Computed values

YScCu2Ga2 in No. 164, under 3 GPa by r2SCAN → cell volume per atom 17 Å3/atom
2H-tin disulfide in No. 164, (0001)-plane biaxial strain: -3% by LDA → cell volume per atom 21 Å3/atom